Simulation summary

Ti3V2Ga6 (Pmmn) / DFT (r2SCAN) / ⟨q_Bader⟩(Ti) 1.21 e / ⟨q_Bader⟩(V) 0.55 e / ⟨q_Bader⟩(Ga) -0.79 e
Sc₃Cu₄Ge₂ (#189) / DFT (r2SCAN) / ⟨q_Bader⟩(Sc) 1.57 e / ⟨q_Bader⟩(Cu) -0.48 e / ⟨q_Bader⟩(Ge) -1.39 e